Calculated properties

* Hf11Mg4N16 [I4/mmm]: DFT (r2SCAN) formation energy from the elements -1.77 eV atom⁻¹
* MgRhPdSb [P4/nmm]: DFT (r2SCAN) formation energy from the elements -0.55 eV atom⁻¹